First-principles data

crystal; symmetry; system; theory; result
TiAl4C4; No. 164; -; DFT-r2SCAN; net moment 0.00 μB per atom
BaBe2N2; No. 140; -; r²SCAN+rVV10; net moment 0.00 μB per atom
Sr5GaO2(011) surface; No. 65; -; DFT-r2SCAN; surface energy 0.51 J/m²
Zr6PtSb2; No. 189; neutral vacant Pt site (Vac_Pt); DFT-r2SCAN; change of the net moment by a vacancy 0.00 μB
KTlHg2S4; No. 23; -; r²SCAN+rVV10; net moment 0.00 μB per atom
Ni2GeSi; No. 31; -; DFT-r2SCAN; volume 12.6 Å³ per atom
Cs3Ni2Se4; No. 2; -; DFT-r2SCAN; "density 4.49 g/cm³; cohesive energy 3.27 eV/atom"
CrZr15O7N17; No. 1; -; DFT-r2SCAN; volume 12.9 Å³ per atom
K16CoMo7O32; No. 6; -; r²SCAN+U; energy of formation -2.05 eV per atom
Ni6RuZn; No. 187; -; DFT-r2SCAN; "largest atomic moment 1.23 μB; magnetisation 0.62 T; size of the spin polarisation at Fermi level 37 %; lead of parallel spins over the best other order 28 meV per magnetic atom"
MgZrInB3; No. 166; -; DFT-r2SCAN; calculated band gap 0.00 eV
KC2As; No. 63; -; DFT-r2SCAN; energy of formation -0.27 eV per atom